Computed values

With optB86b-vdW, we obtain for monoclinic Ge2 P6 Si1 Zn3 (C2) a direction-averaged hole mass mh (harmonic mean) of 0.196 m0. Calculations on a free-standing 2D crystal of orthorhombic In1 S6 Sb3 (Cmc2_1) (thickness 1 layer) with r2SCAN yield a direction-averaged hole mass mh (harmonic mean) of 1.321 m0. With SCAN, we obtain for orthorhombic As1 Bi1 Ca4 O1 (Cmcm) a direction-averaged hole mass mh (harmonic mean) of 0.253 m0. Calculations on orthorhombic Cd1 Hg2 Mg2 Te5 (C222) with r2SCAN yield a direction-averaged hole mass mh (harmonic mean) of 0.229 m0 and a ΔH_mix relative to Mg2Cd3Te5 (I-4m2) and Mg2Hg3Te5 (I-4m2) of 1.784 meV atom⁻¹. Calculations on tetragonal Na2 O4 Rb1 Sb1 (I-42m) with r2SCAN (remark: doubtful) yield a direction-averaged hole mass mh (harmonic mean) of 3.483 m0. Calculations on Mg2SbAsSe6 (R3) with r2SCAN+D3(BJ) (remark: doubtful) yield a direction-averaged hole mass mh (harmonic mean) of 0.946 m0. With PBEsol, we obtain for monoclinic Bi2 K1 O4 Rb1 (C2) a direction-averaged hole mass mh (harmonic mean) of 1.300 m0, a GH of 15.65 GPa, a Hill Young's modulus EH of 39.57 GPa, a ν (Hill average) of 0.264 and a longitudinal sound velocity vl (polycrystalline) of 2.780 km/s. Calculations on monoclinic S2 Se4 Zr3 (C2/m) with GLLB-SC yield a direction-averaged hole mass mh (harmonic mean) of 0.539 m0. Calculations on orthorhombic Al2 In1 P1 Sb2 (Imm2) with MS-PBEl yield a direction-averaged hole mass mh (harmonic mean) of 0.189 m0. Calculations on chalcopyrite BeGeAs2 with r2SCAN yield a direction-averaged hole mass mh (harmonic mean) of 0.189 m0, a GH of 58.07 GPa, a Hill Young's modulus EH of 139.3 GPa, a C11 of 134.4 GPa, a C12 of 49.59 GPa and a C13 of 47.67 GPa. With PBEsol, we obtain for rhombohedral Ca1 Cl1 N1 Sr1 (R3m) (remark: doubtful) a direction-averaged hole mass mh (harmonic mean) of 2.459 m0. With WC, we obtain for monoclinic Al3 As2 Ga1 Sb2 (Cm) a direction-averaged hole mass mh (harmonic mean) of 0.150 m0. Calculations on a free-standing 2D crystal of monoclinic Cl1 Cu1 Se1 Te1 (P2_1/c) (3 layers thick) with r2SCAN+D3(BJ) yield a direction-averaged hole mass mh (harmonic mean) of 0.882 m0. Calculations on monoclinic In1 S1 Sb1 (Pm) with r2SCAN+D3(BJ) yield a direction-averaged hole mass mh (harmonic mean) of 1.098 m0. Calculations on monoclinic ordered Al0.5Ga1.5Te5 (Cm) with r2SCAN+rVV10 (remark: doubtful) yield a direction-averaged hole mass mh (harmonic mean) of 0.522 m0. With PBEsol+D3(BJ), we obtain for monoclinic Al1 In1 P1 Sb1 (Cc) a direction-averaged hole mass mh (harmonic mean) of 0.146 m0. With rVV10, we obtain for a free-standing 2D crystal of orthorhombic Se1 Si1 (Cmc2_1) (thickness 1 layer) a direction-averaged hole mass mh (harmonic mean) of 1.099 m0. Calculations on a free-standing 2D crystal of rhombohedral Br3 Y1 (R-3) (thickness 1 layer) with HSE06+D3(BJ) (remark: doubtful) yield a direction-averaged hole mass mh (harmonic mean) of 1.347 m0. With PBEsol, we obtain for monoclinic ordered CsI1.5Br0.5 (Cm) (remark: doubtful) a direction-averaged hole mass mh (harmonic mean) of 0.578 m0. With PBEsol, we obtain for K2CdGeS4 (I-42m) a direction-averaged hole mass mh (harmonic mean) of 0.852 m0. Calculations on tetragonal Ca3 Cl1 I2 P1 (P4/mmm) with r2SCAN-L yield a direction-averaged hole mass mh (harmonic mean) of 0.406 m0. Calculations on SrZn4O5 (C2/m) with r2SCAN (remark: doubtful) yield a direction-averaged hole mass mh (harmonic mean) of 0.909 m0. With LDA, we obtain for a free-standing 2D crystal of monoclinic Hf3 S2 Se6 Zr1 (Pm) (2 layers thick) a direction-averaged hole mass mh (harmonic mean) of 0.175 m0. With LDA (VWN), we obtain for tetragonal Br1 I1 O2 Y2 (P4mm) (remark: doubtful) a direction-averaged hole mass mh (harmonic mean) of 0.703 m0. Calculations on a free-standing 2D crystal of trigonal Br6 Cd1 Mn2 (P-31m) (thickness 1 layer) with BEEF-vdW (remark: doubtful) yield a direction-averaged hole mass mh (harmonic mean) of 1.064 m0. With PBEsol+D3(BJ), we obtain for tetragonal Bi2 Cu2 O2 S1 Se1 (P4mm) a direction-averaged hole mass mh (harmonic mean) of 0.563 m0. With HSE06, we obtain for monoclinic Ag1 Li5 S6 Se2 V2 (Cm) a direction-averaged hole mass mh (harmonic mean) of 1.527 m0 and an optical transition energy (median) of 5.914 eV. With r2SCAN, we obtain for KYSiSe2S2 (P21) a direction-averaged hole mass mh (harmonic mean) of 1.621 m0 and a ΔH_mix relative to KYSiS4 (P21) and KYSiSe4 (P21) of 3.271 meV atom⁻¹. Calculations on trigonal ordered GaTe0.5Se0.5 (P3m1) with MS2 yield a direction-averaged hole mass mh (harmonic mean) of 0.281 m0. With PBEsol, we obtain for trigonal Cl6 Ir1 Mg1 Rb1 (P312) (remark: doubtful) a direction-averaged hole mass mh (harmonic mean) of 3.197 m0. Calculations on monoclinic Au1 Cs2 Cu1 Se2 (C2/m) with SG4 (remark: doubtful) yield a direction-averaged hole mass mh (harmonic mean) of 0.453 m0. With r2SCAN+D3(BJ), we obtain for orthorhombic ordered InSe0.5S0.5 (Pmn2_1) a direction-averaged hole mass mh (harmonic mean) of 0.294 m0.